Calculated properties

We ran HISS on TiRuIr6 in P4/mmm and found that its density of states within about 0.2 eV of the Fermi energy is 0.547 states/eV per atom.
When B₂PSb in R3m, rhombohedral is calculated with CAM-B3LYP, the computed band gap is 3.8 eV.
We ran DFT-r2SCAN on NaLaLiInCl6 in R3 and found that its computed band gap is 3.5 eV.
When LiGaSSe in I212121 is calculated with PET-OMAD-S+D3(BJ) (machine-learned potential), the volume is 20 Å³ per atom.
We ran DFT-r2SCAN on CuKCl₂ in I-42d, tetragonal and found that its volume is 24 Å³ per atom.
We ran DFT-r2SCAN on GaNb₂C MAX phase in P6₃/mmc, hexagonal and found that its phonon resistivity ρph perpendicular to c at room temperature is 18.68 μΩ·cm, its e-ph resistivity at room temperature (I ∥ c) is 52.81 μΩ·cm, its electron-phonon coupling constant λ is 0.427 and its electron mean free path at room temperature is 5.962 nm.
When AlSc₂N₃ in I4/mmm, tetragonal is calculated with PBE0, the computed smallest direct gap is 2.189 eV.
We ran DFT-PBEsol on Al2CS in P-4m2 and found that its lowest Γ-point phonon frequency excluding acoustic modes (imaginary reported as negative) is 219.8 cm^-1, its direction-averaged optical dielectric constant is 7.013 and its mean long-wavelength refractive index is 2.648.
We ran PET-MAD-S 1.6 (machine-learned potential) on Y6WO12 in R-3 (+2.4% uniaxial strain along [0001]) and found that its lowest Γ-point phonon frequency excluding acoustic modes (imaginary reported as negative) is 111.4 cm^-1.
We ran MACE-MPA-0 (machine-learned potential) on In₂CuPd in P-3m1, trigonal and found that its highest Γ-point phonon frequency of the simulation cell is 185.2 cm^-1.
We ran PET-MAD-S 1.6 (machine-learned potential) on Cd₂RaSb₂ in P-3m1, trigonal and found that its G_VRH is 16.83 GPa, its Hill-averaged Young's modulus is 44.29 GPa, its elastic modulus C11 is 70.48 GPa, its elastic modulus C12 is 21.28 GPa, its elastic modulus C13 is 23.93 GPa and its elastic modulus C33 is 82.43 GPa.
When CdLi₂SiTe₄ in I-42m, tetragonal is calculated with DFT-HSE06 (remark: doubtful), the me* is 0.18 m0.
When V₆PbBa₂O₁₈ in C222, orthorhombic is calculated with DFT-PBEsol, the static εr is 16.
When Sr6Al4AsP7 in P1 is calculated with DFT-PBEsol, the volume is 24 Å³ per atom.
When AlSiTe3 in C2/m (on the lattice of InSiTe3) is calculated with r2SCAN+SOC, the computed smallest direct gap is 1.418 eV.
When AuK₂Cl₄ in P4/mmm, tetragonal is calculated with HSEsol, the volume is 29 Å³ per atom.
When Ta₂ZrHfSi₂ in Fmm2, orthorhombic is calculated with vdW-DF3-opt2, the formation enthalpy is -0.6 eV/atom.
When Al₂Ni₄ZrY in P-6m2, hexagonal is calculated with DFT-HSE06, the elastic modulus C33 is 176.7 GPa, the elastic modulus C44 is 37.52 GPa, the ν_VRH is 0.328, the longitudinal sound speed in the polycrystalline material is 5.452 km s⁻¹, the isotropic aggregate VS is 2.757 km s⁻¹ and the θD from elastic constants is 370.2 K.
We ran DFT-r2SCAN on NbHfZrN₃ in P3m1, trigonal and found that its computed band gap is 0.0 eV.
We ran DFT-r2SCAN on In₂ZnSr₃ in P4/mmm, tetragonal (on the lattice of Sr3MgIn2) and found that its density of states within about 0.2 eV of the Fermi energy is 0.620 states/eV per atom, its ħω_p (directional average) is 4.993 eV, its in-plane Drude plasma frequency is 5.030 eV, its unscreened plasma frequency along c is 4.918 eV, its direction-averaged resistivity scaling figure of merit (ρ0λ) is 15.02 10⁻¹⁶ Ω m² and its basal-plane ρλ is 14.95 10⁻¹⁶ Ω m².
We ran PET-OMat-S (machine-learned potential) on AgCuZn2 in I-4m2 and found that its volume is 15 Å³ per atom.
We ran DFT-HSE06 on AlSc₄N₅ in Immm, orthorhombic and found that its computed band gap is 1.2 eV.
We ran DFT-PBEsol on RbCsH₂Te₂ in Pm, monoclinic and found that its orientationally averaged effective hole mass (harmonic average) is 0.657 m0.
We ran DFT-HSE06 on MgRhCuSn in F-43m (remark: without LO-TO splitting) and found that its highest optical phonon frequency at Γ is 263 cm^-1.
We ran DFT-r2SCAN on MoRbSO₆ in P312, trigonal and found that its density is 3.892 g/cm3, its mean distance to the closest neighbouring atom is 1.845 Å, its a-axis length is 4.945 Å, its c lattice constant is 6.234 Å and its average distance from the S site to its 6 nearest neighbors is 1.681 Å.
When Ga₂VTa in Amm2, orthorhombic (+0.8% biaxial strain in the (001) plane) is calculated with DFT-PBEsol (remark: without LO-TO splitting), the highest optical phonon frequency at Γ is 307 cm^-1.
When SnTi₂ in P6₃/mmc, hexagonal is calculated with DFT-r2SCAN, the a-axis length is 4.731 Å, the c lattice constant is 5.618 Å, the density is 6.542 g/cm3 and the mean distance to the closest neighbouring atom is 2.757 Å. In experiments on it, a = 4.653, c = 5.7 Å (Ni2In type).
When WZnO₄ in P2/c, monoclinic (+1.2% uniaxial strain along [001]) is calculated with GW (G0W0 from HSE06), the computed smallest direct gap is 4.916 eV.
We ran DFT-PBEsol on In₃SbS₃ in Cm, monoclinic and found that its lowest Γ-point phonon frequency excluding acoustic modes (imaginary reported as negative) is 15.94 cm^-1.
When BeCu2GeTeSe3 in P1 is calculated with DFT-PBEsol, the isotropic aggregate VS is 2.416 km s⁻¹ and the θD from elastic constants is 290.6 K.
When Ga4NP2Sb in P-4m2 is calculated with DFT-r2SCAN, the density is 5.082 g/cm3, the mean distance to the closest neighbouring atom is 2.285 Å, the a-axis length is 3.827 Å, the c lattice constant is 10.63 Å and the average distance from the Ga site to its 4 nearest neighbors is 2.341 Å.
When AlAuTa₂ in I4/mmm, tetragonal is calculated with DFT (LDA), the volume is 16 Å³ per atom.